First-principles data

1. Na2SbF5 in P212121: r2SCAN shifted to the HSE06 gap real part of the refractive index for E ∥ a at 589 nm 1.54, n (E ∥ b, λ = 589 nm) 1.49, refractive index for 589 nm light polarised parallel to the c-axis 1.55; vs measured: refractive index = 1.476 (at 589 nm, greatest principal value)
2. Pb2SnS4 in Cmmm, #65: r2SCAN shifted to the HSE06 gap + SOC real part of the refractive index for E ∥ a at 589 nm 3.72, n (E ∥ b, λ = 589 nm) 3.52, refractive index for 589 nm light polarised parallel to the c-axis 3.41